compound & space group & theory & remark & log-log slope of magnetic moment versus volume & B [GPa] \\
\hline
CaMn6Ge6 & P6/mmm, no. 191 & r2SCAN meta-GGA & - & 1.15 & 114 \\
Y3RhSe2 & Immm, no. 71 & r2SCAN meta-GGA & - & 1.10 & 75.7 \\
CaY3Co & Pm-3m, no. 221 & r2SCAN meta-GGA & - & 6.81 & 40.9 \\
DyZrSb & I4/mmm, no. 139 & r2SCAN+rVV10 & 4f moments left out & 12.5 & 85.0 \\
EuOs4Sb12 & Im-3 & r2SCAN+rVV10 & - & 0.64 & 111 \\
NbMnSb & F-43m, no. 216 & r2SCAN meta-GGA & - & 3.39 & 109 \\
V6PtSn & Pm-3 & r2SCAN meta-GGA & - & 6.29 & 151 \\
HfTi & Cmcm & r2SCAN meta-GGA & - & 9.25 & 109 \\